We ran rev-vdW-DF2 on tetragonal FeTe and found that its density of states within about 0.2 eV of the Fermi level is 0.723 states/eV per atom, its mean Fermi velocity is 2.891 10⁵ m/s, its spin polarisation near the Fermi level is 15.50 % and its largest spin moment on one atom is 1.981 μB. Experiment gives FeTe (P4/nmm) an ordered moment of 2 μB (for Fe, approximate, slightly off-stoichiometric). We ran LDA on a (11-20)-oriented surface of MoN2Zr (#187) (7.4-Å-thick slab) and found that its density of states within about 0.2 eV of the Fermi level is 0.597 states/eV per atom. When a (001)-oriented surface of BPd3 (#62) (9.7-Å-thick slab) is calculated with GGA-PBEsol, the density of states within about 0.2 eV of the Fermi level is 0.398 states/eV per atom. When a (11-20)-oriented surface of IrRuSi4 (#166) (4.0-Å-thick slab) is calculated with LDA, the density of states within about 0.2 eV of the Fermi level is 0.622 states/eV per atom. We ran LDA on a two-dimensional (2D) nanosheet of S2Se2SnTi (#12) (layer count 1) and found that its density of states within about 0.2 eV of the Fermi level is 0.220 states/eV per atom. We ran GGA-PBE on a (111)-oriented surface of Ta (#229) (5.7-Å-thick slab) and found that its density of states within about 0.2 eV of the Fermi level is 1.123 states/eV per atom. When a (110) film of MoNiSi (about 10 Å thick (on the ordered crystal's own axes)) is calculated with GGA-PBE, the density of states within about 0.2 eV of the Fermi level is 1.078 states/eV per atom, the spin polarisation near the Fermi level is 44.88 % and the largest spin moment on one atom is 0.726 μB. We ran GGA-PBE on a (001) film of SrLaI4 (about 9 Å thick, with P for the outermost I) (remark: doubtful) and found that its density of states within about 0.2 eV of the Fermi level is 0.608 states/eV per atom. We ran GGA-PBEsol on β-P2W and found that its density of states within about 0.2 eV of the Fermi level is 0.185 states/eV per atom. When a (001)-oriented surface of face-centered cubic Au (8.3-Å-thick slab) is calculated with revPBE+D3(BJ), the density of states within about 0.2 eV of the Fermi level is 0.291 states/eV per atom. When Al2CoNi (#123) is calculated with GGA-PBE, the density of states within about 0.2 eV of the Fermi level is 0.584 states/eV per atom. We ran LDA on PtSSe3V (#6) (remark: doubtful) and found that its density of states within about 0.2 eV of the Fermi level is 0.467 states/eV per atom and its spin polarisation near the Fermi level is 47.20 %.